When the gas-phase addition Mo((CH3)3CN)2Cl2 + NH3 → Mo((CH3)3CNH)((CH3)3CN)(NH2)Cl2 is calculated with ωB97X-D3(BJ), the Mo Hirshfeld charge (product) is 0.75 e.